DFT results

Hf1 O4 Zr1 [Cmmm], (0 1 0) surface plane, 3.5 Å thick; GGA-PBE; work function Φ 5.73 eV
Ru [Fm-3m], (1 1 1) surface plane, 6.5 Å thick; GGA-PBE; work function Φ 5.06 eV [lab value: Ru (hcp, P63/mmc): work function = 4.8 eV (polycrystal)]
Hf1 N2 Ti1 [P4/mmm], (1 1 0) surface plane, 4.4 Å thick; rev-vdW-DF2; work function Φ 2.80 eV
Fe1 Ru1, thin film exposing the (110) face, thickness ≈ 8 Å, Rh substituted for the outermost Ru; PBE+rVV10L; work function Φ 4.92 eV
θ-TaN [P-6m2], (11-20) surface plane, 8.8 Å thick; GGA-PBEsol; work function Φ 4.51 eV [lab value: TaN (phase not stated): work function = 4.3 eV (film, approximate, gate metal)]
Mo1 N2 Ta1 [P-3m1], (10-10) surface plane, 5.0 Å thick; GGA-PBEsol; work function Φ 4.67 eV
Nb2 Zr1 [Fmmm], (0 1 0) surface plane, 14.8 Å thick; GGA-PBE; work function Φ 4.28 eV
Hf1 S1 Te1 [P3m1], 2D form, 1-layer-thick film; PBE+D3(BJ); work function Φ 4.59 eV